When rhombohedral BiFeO3 in R3c is calculated with DFT-r2SCAN, the shear modulus is 37 GPa and the Young's modulus is 99 GPa.

When Th₃Si₂ in No. 127 is calculated with DFT-r2SCAN, the shear modulus is 52 GPa and the Young's modulus is 132 GPa.

When MoZr₁₅O₃₂ in No. 1 is calculated with DFT-r2SCAN, the shear modulus is 112 GPa and the Young's modulus is 289 GPa.

We ran DFT-PBEsol on Nb₄TaC₄ in No. 87 and found that its shear modulus is 173 GPa and its Young's modulus is 428 GPa.

When Pd₁₅P₂ in No. 148 is calculated with r2SCAN+rVV10, the shear modulus is 30 GPa and the Young's modulus is 85 GPa.

We ran DFT-r2SCAN on BaZn2Sb2 in Pnma and found that its shear modulus is 24 GPa and its Young's modulus is 61 GPa.

When Ag2CdSnSeS3 in Cm is calculated with r2SCAN+rVV10, the shear modulus is 13 GPa and the Young's modulus is 36 GPa.

We ran DFT-r2SCAN on PbCeN in P4/nmm and found that its shear modulus is 27 GPa and its Young's modulus is 71 GPa.

We ran r2SCAN+rVV10 on InZnAgSe₃ in No. 20 and found that its shear modulus is 17 GPa and its Young's modulus is 46 GPa.

We ran DFT-r2SCAN on TaBaO₂N in No. 123 and found that its shear modulus is 137 GPa and its Young's modulus is 336 GPa.

We ran DFT-r2SCAN on Ga₃RuZr₂ in No. 194 and found that its shear modulus is 88 GPa and its Young's modulus is 221 GPa.

We ran DFT-r2SCAN on ordered SrIn₁.₅Al₀.₅ in No. 156 and found that its shear modulus is 33 GPa and its Young's modulus is 79 GPa.

We ran r2SCAN+rVV10 on AgCuHgGeTe4 in I-4 and found that its shear modulus is 17 GPa and its Young's modulus is 47 GPa.

We ran r2SCAN+U+rVV10 on LiNbO3-type SnMnO₃ and found that its shear modulus is 82 GPa and its Young's modulus is 214 GPa.

When NiFe₈ in No. 139 is calculated with DFT-r2SCAN, the shear modulus is 82 GPa and the Young's modulus is 213 GPa.

When Th₂Ge in No. 140 is calculated with DFT-r2SCAN, the shear modulus is 43 GPa and the Young's modulus is 111 GPa.